InSiSe3 (P-31m, #162), H_{i} defect | r²SCAN+rVV10 with HSE06 band edges | transition level above valence band (+1/-1) 1.36 eV | transition level below conduction band (+1/-1) 0.27 eV
ordered Hf0.5Zr0.5O2 (Cmmm, #65), C_{Zr} defect | HSE06 | transition level above valence band (+4/0) 0.90 eV | transition level below conduction band (+4/0) 4.41 eV | transition level above valence band (0/-2) 4.53 eV | transition level below conduction band (0/-2) 0.78 eV
In6S7 (P2_1/m, #11), V_{In} defect, site 2e at 0.47 0.25 0.78 | r²SCAN with HSE06 band edges | transition level above valence band (+3/+1) 0.13 eV | transition level below conduction band (+3/+1) 0.67 eV | transition level above valence band (+1/-1) 0.18 eV | transition level below conduction band (+1/-1) 0.62 eV
K4Er3ScO8 (R-3m), Er vacancy | r²SCAN with HSE06 band edges (remark: 4f levels left out) | transition level above valence band (-2/-3) 2.09 eV | transition level below conduction band (-2/-3) 3.41 eV